DFT results

rev-vdW-DF2 run on an adlayer of atomic P on Rh(100), 1.16 nm² cell finished: mean formation energy per adsorbate (10.3 per nm², against PH3(g) and H2(g)) = -2.06 eV, mean formation energy per adsorbate (13.8 per nm², against PH3(g) and H2(g)) = -1.53 eV
r2SCAN + Kubo-Greenwood on PBEsol geometries run on Ir (Fm-3m), randomly placed F atoms on Ir sites, 12.0 per 100 lattice sites, atoms at rest, averaged over directions (remark: the lattice partly rebuilt itself on relaxing) finished: residual resistivity = 56.7 μΩ cm, residual resistivity per defect concentration = 4.7 μΩ cm per % of sites
DFT (r2SCAN) run on zirconium nitride (Fm-3m, #225), under [111] uniaxial tensile stress (remark: past the first instability in r2SCAN) finished: transverse strain (along [1-10], at 20% tensile strain) = -3.7 %, transverse strain (along [1-10], at 22.5% tensile strain) = -3.9 %, transverse strain (along [1-10], at 25% tensile strain) = -4.0 %, transverse strain (along [1-10], at 27.5% tensile strain) = -4.1 %, transverse strain (along [1-10], at 30% tensile strain) = -4.1 %, transverse strain (along [1-10], at 32.5% tensile strain) = -4.2 %
RPBE on rescaled r2SCAN geometries run on titanium (P63/mmc, #194), free-standing 0.47 nm diameter [2-1-10] nanowire, 3 atoms/cell (remark: not checked against measurements) finished: excess energy over the bulk crystal (0 K) = 1.806 eV/atom, excess energy per nominal surface area (0 K) = 1.94 J/m²
DFT (r2SCAN) run on In2O3 (Ia-3) with F on 1.04% of the O sites (4.8×10²⁰ cm⁻³), periodic array of neutral dopants, at the undoped r2SCAN lattice, no spin-orbit coupling (remark: the same calculation in HSE06 missed its lab check) finished: Fermi level above the valence band edge = 2.462 eV, rise of the absorption edge = 0.824 eV, optical effective mass of the electrons = 0.330 m_e, unscreened plasma energy = 1.41 eV
LAK on r2SCAN geometries run on amorphous In-Ga oxide (In:Ga = 3:1), O atom (bonded to 3 In and 1 Ga at 1.91 to 2.52 Å), defect-free, quenched sample 8 (remark: such values missed their lab check; a learned potential made the glass) finished: quadrupole coupling C_Q of ¹⁷O = -1.87 MHz
rev-vdW-DF2 run on bare tetragonal SrTiO3(001), SrO-ended, ordered monolayer of the thiol C4H10S (R-SH → RS* + H*, R = butyl, H* on a surface anion), 3.3 molecules/nm², 1 per cell finished: number of gauche bonds in the tails = 0 per cell, mean number of bonds to the surface = 2 per molecule, mean bond length from the molecule's S to the surface's Sr = 3.01 Å
r2SCAN+rVV10 run on hydroxylated (101) face of α-cristobalite SiO2 with 4.9 OH nm⁻² present as single silanols, band of the Si-O stretch of OH bonded to Si (mixed with the bend of OH bonded to Si; motion of the slab's own bonds; 10 modes per cell) at the reacting site before the step O-H* + HfCp2Cl2 → O-Hf(C5H5)2Cl* + HCl, simulation cell of 1.6 nm² (remark: such values missed their lab check in r2SCAN+rVV10) finished: harmonic wavenumber of the band's lowest mode = 888 cm-1, harmonic wavenumber of the band's highest mode = 957 cm-1, harmonic wavenumber (as seen by a field normal to the surface) = 935 cm-1, harmonic wavenumber (as seen by a field parallel to the surface) = 912 cm-1
DD-PBE0 on HSE06 geometries run on baddeleyite (zirconia), vanadium-for-Zr substitution, charge +2, spin 1/2, about C1 symmetry, nucleus: O with 3 Zr at 2.15 to 2.22 Å and 1 O at 2.42 Å, with the most spin (remark: a lower, rearranged state exists) finished: isotropic ¹⁷O hyperfine coupling a = -45.1 MHz, axial ¹⁷O hyperfine coupling b (A∥ = a + 2b) = -116 MHz, quadrupole coupling eQVzz/h of ¹⁷O = -12.3 MHz, net spin on the atom (in its Voronoi cell) = 0.750 electrons
optB88-vdW//rev-vdW-DF2 run on SiHC(CH3)(NCH3)2–NiSi(010) adsorption system (nickel/silicon surface termination, Miller indices in the b < a < c setting) (remark: the same calculation in rev-vdW-DF2 missed its lab check) finished: formation energy (against CH4(g), NH3(g), SiH4(g) and H2(g)) = 2.34 eV
DFT (r2SCAN) run on 4H-silicon carbide, (S(C)–Sc(Si)) defect complex, charge-state-specific ground-state geometry (remark: not checked against measurements) finished: lowest principal value of the elastic dipole (positive if it expands the crystal) (charge +1, Fermi level at the valence band top) = 10.0 eV, middle principal value of the elastic dipole (positive if it expands the crystal) (charge +1, Fermi level at the valence band top) = 33.9 eV, highest principal value of the elastic dipole (positive if it expands the crystal) (charge +1, Fermi level at the valence band top) = 33.9 eV
hybrid DFT (HSE06) run on diamond cubic Si (Fd-3m), Bi on Si's site next to interstitial N, charge +1, spin 1/2, about Cs symmetry, nucleus: Si with 1 N at 1.73 Å and 3 Si at 2.30 to 2.56 Å, with the most spin (remark: sensitive to the k-mesh; the isotropic part lacks core polarization) finished: principal ²⁹Si hyperfine value (smallest in size) = -73.2 MHz, principal ²⁹Si hyperfine value (middle in size) = -74.4 MHz, principal ²⁹Si hyperfine value (largest in size) = -198 MHz